With CCSD(T)//ωB97X-D3(BJ), we obtain for the gas-phase dissociative electron attachment e⁻ + SnMe(OMe)2 → SnMe(OMe)⁻ + OCH3 (remark: not checked against measurements) a 0 K thermochemical threshold energy of 1.18 eV. Calculations on an ordered monolayer of the phosphonic acid C18H39O3P (R-PO(OH)2 → RPO3H* + H*, R = octadecyl, H* on a surface anion) on clean AlN(10-10) (grafting density 2.59 molecules/nm², 2 per simulation cell) with rev-vdW-DF2 (remark: not checked against measurements; protons moved, so the layer isn't quite the equation's product) yield a SAM formation energy per molecule vs the unfunctionalized surface and gas-phase precursor (negative if exothermic) of -7.80 eV and a reaction energy per unit area relative to the uncoated surface and gas-phase molecules (negative = favorable) of -20.2 eV/nm². Calculations on gaseous Pt(CO)3(NMe3) (name: tricarbonyl(trimethylamine)platinum) with binary-encounter-Bethe (BEB) theory on Hartree-Fock orbitals with an ωB97M-V threshold (remark: not checked against measurements) yield a total cross section for ionization by electron impact at 8 eV of 0.00675 Å², a total cross section for ionization by electron impact at 10 eV of 0.451 Å², a total cross section for ionization by electron impact at 12 eV of 1.23 Å², a total cross section for ionization by electron impact at 15 eV of 2.86 Å², a total cross section for ionization by electron impact at 20 eV of 6.88 Å² and a total cross section for ionization by electron impact at 30 eV of 14.4 Å². With DFT (LDA), we obtain for germanium-doped wurtzite Zn₀.₆₇Mg₀.₃₃O (4.17% of the cation sites) with 4.17% compensating cation vacancies (stress-free, Zn₂₈Mg₁₆Ge₂O₄₈ SQS supercell, one configuration) (remark: not checked against measurements) a stiffened longitudinal acoustic velocity along c of 6.30 km s⁻¹. Calculations on the Co adatom on pseudomorphic 2 ML Cu/Ru(0001) with RPBE (remark: not checked against measurements; the added element's arrangement is assumed) yield an adatom–substrate atom exchange barrier of 0.569 eV. With LAK on r²SCAN geometries, we obtain for bulk BP (F-43m) in which Sn substitutes for 6.25% of the B (N_Sn = 2.7×10²¹ cm⁻³) (neutral dopants on a regular lattice, r2SCAN cell of the dopant-free crystal, SOC off) (remark: not checked against measurements) a Fermi-surface band velocity as a fraction of the undoped band's, corrected for folding by the dopant superlattice of 1, a Bloch spectral weight of the unfolded band at the Fermi level E_F of 82 %, a contribution of tin orbitals to the band on the Fermi surface (FS) of 9.5 % and a projected weight of the undoped band on the atom to be replaced, at the Fermi surface of 2.3 %. Calculations on the Mn_Rh-O_i pair in metallic rhodium (Fm-3m, no. 225) (supercell with 108 lattice sites) with DFT-r2SCAN yield a distance between the manganese and oxygen atoms in the most energetically favorable arrangement found of 1.81 angstrom. Calculations on the lanthanum–tungsten complex (La_Hf–W_Hf) in monoclinic hafnium dioxide (charge +2, spin 1/2, about C1 symmetry, nucleus: Hf with 7 O at 2.01 to 2.56 Å, 2.56 Å from the atom with the most spin) with DD-PBE0 on HSE06 geometries yield a Voronoi atomic spin population ρ of -0.013 electrons. With rev-vdW-DF2, we obtain for an ordered monolayer of the carboxylic acid C5H10O2 (R-COOH → RCOO* + ½ H2, R = butyl) on bare θ-TaN(0001), ending in Ta (grafting density 3.84 molecules/nm², 2 per simulation cell) (remark: a carboxylate has bent over, and binds through its carbon too) a no. of gauche bonds in tails of 0 per cell, a mean number of surface anchoring bonds of 9 per molecule, a mean O_ads–Ta_surf bond length of 2.26 angstrom and a mean C_ads–Ta_surf bond length of 2.48 angstrom. Calculations on the gas-phase dissociative electron attachment e⁻ + Ru(acac)2(cod) → Ru(acac)(cod) + acac⁻ (acac: acetylacetonato, cod: 1,5-cyclooctadiene) with r²SCAN-D4//ωB97X-D3(BJ) (remark: not checked against measurements) yield a 0 K thermochemical threshold energy of 0.27 eV. With DFT-HSE06, we obtain for W on Ga's site with added H near the interface of amorphous Al2O3 on β-Ga2O3(-201) (depth 7.0 Å in β-Ga₂O₃ (from interface 1)) (remark: one site in one model; one charge is only metastable; the passivant doesn't stay bonded at the defect; its depth differs with its charge; not checked against measurements) an E(+1/0) − E_V(β-Ga₂O₃) of 4.28 eV. With DFT-r2SCAN, we obtain for polar orthorhombic (Pca21) ZrO2 with Mg on 6.25% of the cation sites and compensating vacancies on 3.12% of the O sites ((001) film at +2% biaxial strain, one quasi-random Zr30Mg2O62 cell, uniform polarization reversal with the polar and spacer layers swapping roles) (remark: the same calculation in r2SCAN+rVV10 missed its lab check; real films switch at far lower fields) an intrinsic E_c from the steepest slope of the path (forward) of 42.0 MV/cm and an E_c,int from the path's maximum slope, backward direction of 18.8 MV/cm. With r²SCAN+rVV10, we obtain for an unsupported (01-11)-oriented slab of 6 cation layers from the P-3m1 hexagonal polymorph of La₂O₃ (Miller indices referred to a 3.9 × 3.9 × 6.1 Å cell, 2×1 surface cell, 3 HF adsorbed per 55 Å² cell on each surface) (remark: not checked against measurements; sensitive to the arrangement of H) an absolute electrostatic potential energy difference between the vacuum regions on either side of the slab of 0.01 eV and a shift in bulk-based ionization potential from the bare-slab value (averaged over both surfaces) of 0.48 eV. Calculations on a C atom (bonded to 3 H and C) of intact adsorbed HNEtMe on bare Mo(110) surface (at a coverage of 0.89/nm²) with RPBE ΔSCF on r²SCAN+rVV10 geometries (remark: not checked against measurements) yield a core-level C 1s binding-energy shift (relative to C bonded to 3 H and C in gaseous HNEtMe, after adding the adsorbate-free surface's work function) of -1.12 eV. Calculations on the removal of one surface atom as H2O(g) on α-MoO₃(010) following HCl adsorption on the bare surface to θ = 7.0 nm⁻² (1.29 nm² surface cell) with rev-vdW-DF2//r²SCAN+rVV10 (remark: not checked against measurements; a rebuilt layer, which a real surface needn't reach; an upper bound; the slab may be too thin) yield a removal energy at the easiest site found, with any ligands taken from the surface of 0.85 eV. With r²SCAN on HSE06 geometries, we obtain for the carbon–potassium complex (C_Si–Kᵢ) in quartz (silicon(IV) oxide) (P3₂21, no. 154) (charge 0, spin 1/2, about C1 symmetry, nucleus: O with 1 C at 1.37 Å, 1 Si at 1.64 Å and 1 K at 2.48 Å, 1.37 Å from the atom with the most spin) a ¹⁷O C_Q of -9.10 MHz and a Voronoi atomic spin population ρ of 0.085 electrons. Calculations on the etch step (*Ge)2(*GeH)GeCl + Cl(g) → (*Ge)2GeCl2 + *GeH• (Cl• breaking the Ge-Ge dimer bond) on Ge(100)-(2×1) surface with every surface dimer terminated by one H per atom (1.28 nm² surface cell) with rev-vdW-DF2//r²SCAN+rVV10 (remark: r2SCAN+rVV10 missed its lab check on barriers; a barrierless path may exist; a lower path may exist; its electronic state is in doubt; semilocal DFT tends to lower or remove radicals' barriers; the etchant has already bound at the start; the saddle may be that of another motion) yield an E_act relative to an intermediate state of 0.14 eV and an effective barrier, defined as the largest rise from any state to a later state of 0.14 eV. Calculations on diffusion of the interstitial N along the coincidence interface of RuAl(110) with Si-terminated 3C-SiC(111) (lattices matched 13:20 by surface cells, in-plane rotation 16.1°, SiC lattice strained to fit by 0.8% and -1.3%) with DFT-r2SCAN (remark: this method missed its lab check; an idealized interface) yield a barrier height for diffusive migration along [001] of 2.45 eV, a barrier height for diffusive migration along [1-10] of 2.45 eV, a minimum migration barrier over directions, relative to the bulk value of 0.48 eV and a migration barrier in the easiest direction minus the bulk's, plus the segregation energy of -0.91 eV. Calculations on an O atom (bonded to 2 Ga and 1 Zn; to 2 Ga and 2 Zn without the defect; 3.07 Å from the defect) at an O vacancy (charge 0; the missing O was bonded to 4 Zn; nearest metals Zn at 1.4 Å, Zn at 1.4 Å, Zn at 1.7 Å, Zn at 3.1 Å and Zn at 3.4 Å) in a-GaZnO (Ga:Zn = 1:2) with LAK on r²SCAN geometries (remark: such values missed their lab check; a learned potential made the glass) yield a ¹⁷O quadrupole coupling constant (C_Q) of 3.59 MHz. With rev-vdW-DF2, we obtain for Ru(cyclo[CCHCHCHCH]) adsorbed on Ru/Si-terminated CsCl-type RuSi(110) precovered with 14.4 Si per nm² (0.97 nm² cell) (remark: the surface itself rearranges; the layer rearranges into a higher form than its reference, and a lower one may exist; an adsorbed state may be short-lived) a shortest Ru–Si bond length between adsorbate and surface of 2.36 angstrom, a shortest C–Si bond length between adsorbate and surface of 1.89 angstrom, a maximum Ru–C bond distance in the adsorbate of 2.32 angstrom and a maximum C–C bond distance in the adsorbate of 1.46 angstrom. Calculations on the Al(111)/w-Al₀.₆₇Sc₀.₃₃N(0001)/Al(111) capacitor in short circuit (8 cation planes thick, ordered alloy with zigzag chains of the rarer cation, fcc Al strained to fit the film, abrupt single-domain model, polarized from bottom to top, with one N vacancy in the layer of cation plane 7 from the bottom, one per 55 Å², neutral cell, planes counted from the interface that the polarization points away from) with r²SCAN+rVV10 (remark: not checked against measurements; an electrode reconstructed) yield a Bader charge averaged over the cations in cation plane 7 of 1.98 e and a Bader charge averaged over the cations in cation plane 8 of 2.01 e. With DFT-r2SCAN, we obtain for an O atom (bonded to 4 Zn; 2.57 Å from the defect) at an O vacancy holding two H (charge 0; as two H on metals; the missing O was bonded to 4 Zn; nearest metals Zn at 2.0 Å, Zn at 2.1 Å, Zn at 2.4 Å, Zn at 2.8 Å and Zn at 2.9 Å) in amorphous Ga-Zn oxide (Ga:Zn = 1:5) (remark: not checked against measurements; a learned potential made the glass; includes a lasting rearrangement of the glass; with the core hole its sign may differ) an initial-state O 1s core-level binding energy shift relative to the O average in the defect-free film of -0.18 eV and an initial-state ΔBE(O 1s) vs. the same atom without the defect of -0.21 eV. Calculations on an O atom (neighbours Ga at 1.86 Å (which has 4 O), In at 2.09 Å (5 O), In at 2.19 Å (6 O); 2.49 Å from the defect) at interstitial H (charge -1; as H on metal; nearest metals Zn at 1.6 Å, In at 1.9 Å, Ga at 2.5 Å, Ga at 3.0 Å and Ga at 3.4 Å) in amorphous In-Ga-Zn oxide (In:Ga:Zn = 1:1:2) with LAK ΔSCF on r²SCAN geometries (remark: not checked against measurements; a learned potential made the glass; usually not the lowest form at this charge; includes a lasting rearrangement of the glass; without the cell's charged background, about 0.2 eV higher per unit of positive charge) yield an O 1s XPS binding energy shift vs. the mean over O atoms in the defect-free film of -0.42 eV. Calculations on a near-interface Ga dangling bond with three N back-bonds at HfO₂/GaN(0001) (0.7 Å into the GaN from interface 1, the Ga face, (0001), of GaN against HfO2, total charge 0, reaction: Ga-H + H2O → Ga-OH + H2) with DFT-HSE06 (remark: one path at one site in one model; not checked against measurements) yield an initial-state energy E_IS referenced to the isolated neutral passivated dangling bond and H₂O(g) of 0.05 eV, an energy of the activated complex (ref. charge-neutral passivated site alone and free H₂O) of 1.40 eV and a relative energy of the final state (zero = neutral passivated site alone + H₂O gas) of 0.08 eV.